According to PBE+D3, a LaLuO3(11-20) slab (P3m1, No. 156) (thickness t = 3.8 Å) has an ionisation energy of 4.44 eV.